DFT results

formula, symmetry, method, result
Zn12CuMn2, Pmmm, r²SCAN, absolute value of the nuclear quadrupole coupling constant of copper 6.82 MHz; highest Cu NQR frequency 3.85 MHz
SrRbCl3, Pnma, r²SCAN+rVV10, absolute value of the nuclear quadrupole coupling constant of strontium 4.74 MHz; highest Sr NQR frequency 0.737 MHz
CuNiBaGe2, I-4m2, r²SCAN, absolute value of the nuclear quadrupole coupling constant of nickel 2.28 MHz; highest Ni NQR frequency 1.14 MHz; zz component of the Cu electric-field-gradient tensor in its principal axis system 1.35 ×10²¹ V/m²; (V_xx − V_yy)/V_zz at the Cu site 0.00; absolute value of the nuclear quadrupole coupling constant of copper 7.17 MHz; highest Cu NQR frequency 3.59 MHz
Ti2NbSi6, C222, r²SCAN, absolute value of the nuclear quadrupole coupling constant of niobium 9.35 MHz; highest Nb NQR frequency 1.50 MHz
Rb3OBr, Pnma, r²SCAN+rVV10, absolute value of the nuclear quadrupole coupling constant of bromine 19.6 MHz; highest Br NQR frequency 10.1 MHz
K3Zr(SO4)F5·H2O, P21/c, r²SCAN, absolute value of the nuclear quadrupole coupling constant of sulfur 4.69 MHz; highest S NQR frequency 2.61 MHz
LuEuLiSe3, C2/m, r²SCAN, absolute value of the nuclear quadrupole coupling constant of europium 128 MHz; highest Eu NQR frequency 38.3 MHz; zz component of the Lu electric-field-gradient tensor in its principal axis system -1.07 ×10²¹ V/m²; (V_xx − V_yy)/V_zz at the Lu site 0.57; absolute value of the nuclear quadrupole coupling constant of lutetium 90.4 MHz; highest Lu NQR frequency 18.7 MHz
ZrPb3Li2Se6, C2/m, r²SCAN+rVV10, absolute value of the nuclear quadrupole coupling constant of zirconium 11.2 MHz; highest Zr NQR frequency 3.29 MHz